DFT results

trigonal ordered Mg0.5Zn0.5O (P3m1), Cu-on-Mg substitution (CuMg) (site 1 of 3), 1 out of 9
functional: PBEsol+U
theoretical E_gap (HOMO-LUMO): 0.897 eV

tetragonal NbAsO5 (P4/nmm)
functional: DFT-PBE
VRH shear modulus G: 45.16 GPa
isotropic Young's modulus in the Voigt–Reuss–Hill (VRH) scheme: 113.6 GPa
elastic tensor component C11: 227.0 GPa
elastic tensor component C12: 54.40 GPa
elastic tensor component C13: 47.78 GPa
elastic tensor component C33: 69.17 GPa

NbO2, sheet
functional: DFT-PBEsol
remark: doubtful
N(E) within ~0.4 eV of EF: 0.589 states/eV per atom

rhombohedral ordered Ge0.125Si0.875 (R3m), neutral Si vacancy (VSi) (site 4 of 7), Ge-rich environment, 32 atoms per supercell
functional: MACE-MPA-0 (machine-learned potential)
defect formation enthalpy ΔHf: 2.62 eV

tetragonal ordered Mg0.5Cd0.5Se (I-42d), (110) facet, 8.5 Å thick film
functional: MACE-MPA-0 (machine-learned potential)
γ_surf: 0.35 J m⁻²

rhombohedral BiSbI6 (R3), sheet, 2L
functional: revPBE+D3
ionization potential: 5.80 eV

rhombohedral HfZrCN (R3m), B-on-N substitution (BN) (next to 6 Hf), 1 out of 8
functional: PET-OMat-S (machine-learned potential)
substitution energy: 2.27 eV

trigonal HfZr2CN2 (P3m1), S-on-N substitution (SN) (next to 3 Hf and 3 Zr), 25% S doping
functional: DFT-PBEsol
N(E) within ~0.4 eV of EF: 0.340 states/eV per atom

rhombohedral InSc3O6 (R3)
functional: MACE-MPA-0 (machine-learned potential)
elastic tensor component C44: 76.44 GPa
largest normal-mode wavenumber at the simulation cell's Brillouin-zone center: 606.7 cm^-1
Poisson's ratio from the Hill-averaged bulk and shear moduli: 0.298
isotropic aggregate VP: 7.548 km s⁻¹
transverse sound velocity vt of the polycrystalline aggregate: 4.048 km s⁻¹
Debye characteristic temperature from elastic data: 582.9 K

monoclinic CoAl (C2/m), neutral Al on the Co site (AlCo), Al-rich environment, 36 atoms per supercell
functional: DFT-PBEsol
defect formation enthalpy ΔHf: -0.30 eV

rhombohedral ordered Hf0.5Ti0.5Si (R-3m), (11-20) facet, 5.7 Å thick film
functional: DFT-PBEsol
average nearest-neighbor distance ⟨dNN⟩: 2.510 Å
slab thickness between the outermost nuclei: 4.279 Å
minimum distance between any two atoms: 2.411 Å

tetragonal YInN2 (P4/mmm)
functional: DFT-PBEsol
N(E) within ~0.4 eV of EF: 0.043 states/eV per atom